First-principles data

| Crystal | Space group | Case | Theory | Remark | Highest phonon wavenumber at q = 0 (without LO–TO splitting) [cm⁻¹] |
|---|---|---|---|---|---|
| LuRu2 | Fd-3m | - | SevenNet-l3i5 (machine-learned potential) | without LO-TO splitting | 298 |
| Sc2S | P-3m1 | +2.4% uniaxial strain along [1-100] | r2SCAN | without LO-TO splitting | 333 |